* unsupported 6-cation-layer (100) slab cleaved from ferroelectric o-Hf0.5Zr0.5O2 (Pca21), polar axis c, Hf and Zr in alternate planes, 1×2 cell, bare, doped with 1 Ti for Hf per 51 Å² cell, dopants in the middle layers: PBEsol on r2SCAN+rVV10 geometries (remark: not checked against measurements; the doped film is only metastable) energy of solution of rutile TiO2 with formation of monoclinic HfO2 0.006 eV per Ti
* vacuum-separated HfO2 (001) slab containing 6 cation layers and constructed from the monoclinic structure (space group P21/c), 2×1 cell, bare, doped with 1 Ti for Hf per 53 Å² cell, dopants in the outermost cation layer: PBEsol on r2SCAN+rVV10 geometries (remark: not checked against measurements) energy of solution of rutile TiO2 with formation of monoclinic HfO2 -0.316 eV per Ti, Δ(E_vac,near − E_vac,far) on doping (faces near to and far from the dopants) 0.02 eV
* vacuum-separated ZrO2 (-111) slab containing 6 cation layers and constructed from the monoclinic structure (space group P21/c), bare, doped with 1 Ti for Zr per 44 Å² cell, dopants in the outermost cation layer: r2SCAN on r2SCAN+rVV10 geometries (remark: not checked against measurements) energy of solution of rutile TiO2 with formation of monoclinic ZrO2 0.215 eV per Ti, Δ(E_vac,near − E_vac,far) on doping (faces near to and far from the dopants) 0.21 eV